According to r²SCAN+D4, averaged at 300 K, LiCuWSe4 (I222) has an avg. mh* of 1.75 m_0.